Simulation summary

Ca2(CN2)F2 in No. 164 / HSE06+D3 / magnetic moment per atom: 0.0 μB/atom
Ca2LaSi4 in No. 71 / DFT (r2SCAN) / formation energy: -0.6 eV atom⁻¹
zinc-blende ZnS in F-43m / DFT (r2SCAN) / r2SCAN phonon thermal conductivity in the a direction at 300 K from Boltzmann transport theory: 35.96 W/m·K / κ_lat,b (300 K, BTE, r2SCAN): 35.96 W/m·K / κL along c at 300 K (r2SCAN-BTE): 35.96 W/m·K / MFP below which phonons contribute 50% of κ_lat at 300 K (r²SCAN, BTE): 290.4 nm / average lattice thermal conductivity κL at 300 K without isotope scattering (Boltzmann transport equation, r2SCAN): 40.50 W/m·K / 4-phonon to total scattering rate ratio for heat-carrying modes (phonon BTE, r2SCAN, 300 K): 18.5 % [experimental value: thermal conductivity = 27 W/(m K) (m-ZnS grade), thermal conductivity = 0.26 W/(cm K) (zincblende, 300 K)]
Cd2BeTe3 in No. 9 / hybrid DFT (HSE06) / calculated energy gap: 2.3 eV